Si(110) with an on-top H monolayer (one per top Si) plus an additional 1.6 HCl per nm², recoil ejection of H from the surface, 4.086 eV primary knock-on atom H, 1.12 Å deeper than the outermost atom, 1 H–Si bond to the slab, directed along the normal toward vacuum, 1.25 nm² cell, 0 K, one simulation | r²SCAN molecular dynamics | instantaneous restoring force experienced by H at time 1.95 fs 1.27 eV/Å | instantaneous restoring force experienced by H at time 4.07 fs 2.65 eV/Å | instantaneous restoring force experienced by H at time 6.24 fs 2.90 eV/Å | instantaneous restoring force experienced by H at time 10.89 fs 0.91 eV/Å | instantaneous restoring force experienced by H at time 17.52 fs 0.22 eV/Å | instantaneous restoring force experienced by H at time 27.1 fs 0.04 eV/Å